First-principles data

We ran r2SCAN on HSE06 geometries on Au on Al's site in wurtzite AlN (P63mc) (charge -1, spin 1/2, about C3v symmetry, nucleus: Al with 4 N at 1.86 to 1.91 Å, 3.11 Å from the atom with the most spin, mean of 3 alike) (remark: the isotropic part lacks core polarization) and found that its isotropic hyperfine parameter a for ²⁷Al is -12.7 MHz and its axial part b of the aluminum-27 hyperfine interaction (A∥ = A_iso + 2b) is -0.35 MHz.